DFT results

r2SCAN+rVV10 gives the etch step (*Ge)2(*GeH)Ge(OH) + H2O(g) → (*Ge)(*GeH)Ge(OH)2 + *GeH (H2O breaking the Ge-Ge back bond) on Ge(100)-(2×1), with one OH and one H on each dimer, and every OH on the same side of the row (at the Ge that starts bonded to O at 1.80, Ge at 2.44, Ge at 2.45 and Ge at 2.52 Å, whose 2.45 Å bond breaks, 1.28 nm² cell) a change Δp in the outward component of the cell's electric dipole moment from the starting surface to the activated complex of 0.17 e Å, a Hirshfeld atomic charge q(O) of the reacting atom at the TS of -0.21 e, a Hirshfeld atomic charge q(H) of the reacting atom at the TS of 0.02 e and an outward dipole moment of the cell with the products adsorbed, relative to the unreacted surface of -0.03 e Å.